First-principles data

A vanadium dopant on an iridium site in IrSi (space group Pnma) was studied in RPBE on r2SCAN geometries (remark: not checked against measurements), where its dissolution energy of V with elemental bulk V and Ir as reference states equals 0.66 eV.
Within PBEsol on r2SCAN geometries, a manganese interstitial in MoSi2 (space group I4/mmm) (remark: not checked against measurements; may not be converged with the cell's size) is found to have an E_sol(Mn) vs. bulk Mn of 4.54 eV.
Mn on C's site in NbC (space group Fm-3m) (rich limits set by the pure elements or spontaneous vacancies, ignoring other compounds) was studied in r2SCAN (remark: not checked against measurements), where its solution energy of Mn under Nb-rich conditions, relative to bulk Mn equals 4.78 eV and its solution energy of Mn under C-rich conditions, relative to bulk Mn equals 4.84 eV.
Within optB86b-vdW on r2SCAN geometries, Pt on Ru's site in Ru2Al3 (space group I4/mmm) (rich limits set by the pure elements or spontaneous vacancies, ignoring other compounds) (remark: not checked against measurements) is found to have a solution energy of Pt under Ru-rich conditions, relative to bulk Pt of -0.88 eV and a solution energy of Pt under Al-rich conditions, relative to bulk Pt of -2.55 eV.